{"compound": "clean (111) surface of copper", "system": "reaction AlMe3 → AlMe2* + Me* (AlMe3 = trimethylaluminium), 0.88 nm² periodic slab, gas held at 10 Pa", "method": "transition-state theory on rev-vdW-DF2//r²SCAN+rVV10", "remark": "this method missed its lab check on sticking probabilities; a lower path may exist; the product can fall back, so it assumes a further step that takes 1 s", "log10 of the net rate per site in s⁻¹, ignoring competing reactions (150 °C)": -4.5, "log10 of the net rate per site in s⁻¹, ignoring competing reactions (250 °C)": -6.1, "log10 of the net rate per site in s⁻¹, ignoring competing reactions (350 °C)": -7.1, "log10 of the net rate per site in s⁻¹, ignoring competing reactions (450 °C)": -7.8}